Calculated properties

Compound  Space group  Case  Functional  Remark  Mean transverse strain [%]
TaW3S7Te  P3m1  -1.5% uniaxial strain along [11-20]  r²SCAN+D3(BJ)  -  0.273
TaTiCo3Cu  R3m  +1.6% uniaxial strain along [0001]  r²SCAN  -  -0.427
Sn3SeTe2  P-3m1  -1% uniaxial strain along [0001]  r²SCAN  -  0.318
stannite Cu2CdGeSe4  I-42m  -2.4% uniaxial strain along [110]  r²SCAN  -  0.803
tetragonal CaPt2Au4  I4/mmm, tetragonal  -1.2% uniaxial deformation along [110]  r²SCAN  -  0.389
trigonal Gd2Pd6In  P-3m1, trigonal  +0.75% uniaxial deformation along [0001]  GGA-PBEsol  -  -0.253
hexagonal GdGa2  P6/mmm, hexagonal  +1% uniaxial deformation along [1-100]  GGA-PBEsol  -  -0.282
tetragonal RhPt8  I4/mmm, tetragonal  +0.75% uniaxial deformation along [001]  r²SCAN  -  -0.301
rhombohedral CuInSn2O6  R3, rhombohedral  -1.5% uniaxial deformation along [0001]  r²SCAN  -  0.317
AlGaPbBr6  R3  +0.5% uniaxial strain along [11-20]  r²SCAN+D3(BJ)  -  -0.141
tetragonal V5Mo3  P4/mmm, tetragonal  +1.2% uniaxial deformation along [001]  r²SCAN  -  -0.396
tetragonal CoNb6  I4/mmm, tetragonal  +1.5% uniaxial deformation along [001]  r²SCAN  -  -0.467
tetragonal Ru4FeAl3  P4/mmm, tetragonal  -0.75% uniaxial deformation along [001]  GGA-PBEsol  -  0.243
LaLi3Al2  P6/mmm  +1% uniaxial strain along [11-20]  r²SCAN  -  -1.493
trigonal PbSb2O6  P-31m, trigonal  +0.75% uniaxial deformation along [1-100]  GGA-PBEsol  -  -0.289
tetragonal CrPt7  I4/mmm, tetragonal  -3% uniaxial deformation along [001]  r²SCAN  -  1.219
trigonal SiC  P3m1, trigonal  +1% uniaxial deformation along [1-100]  HSE06  -  -0.140
tetragonal Nb7Ge  I4/mmm, tetragonal  -3% uniaxial deformation along [110]  r²SCAN  -  1.308
tetragonal Pd7In  I4/mmm, tetragonal  -3% uniaxial deformation along [001]  r²SCAN  -  1.390
HfTaSnTe6  P3m1  +1% uniaxial strain along [11-20]  r²SCAN+D3(BJ)  -  -0.270
2H-WTe2  P6_3/mmc, hexagonal  +1.5% uniaxial deformation along [11-20]  r²SCAN+rVV10  -  -0.290
KMnF3  I4/mcm  -1.5% uniaxial strain along [001]  GGA-PBEsol  not the ground state  0.548
rhombohedral Mg2Zn3S2Te3  R3m, rhombohedral  -1% uniaxial deformation along [1-100]  HSE06  -  0.295
tetragonal UCoGa5  P4/mmm, tetragonal  +1% uniaxial deformation along [001]  r²SCAN  -  -0.271